Calculated properties

| Formula | Space group | Case | Method | Remark | Electron effective mass [m_e] |
|---|---|---|---|---|---|
| Ga2AlP2As | P3m1 | - | SCAN | doubtful | 0.38 |
| Zn5MgO6 | No. 8 | -1.5% isotropic strain within the (001) plane | DFT (PBEsol) | - | 0.20 |
| SnSi4C5 | No. 156 | under +3.38% shear between [1-100] and [11-20] | GFN1-xTB (tight binding) | doubtful | 0.58 |
| AlGaScN3 | No. 44 | - | DFT (PBE) | - | 0.51 |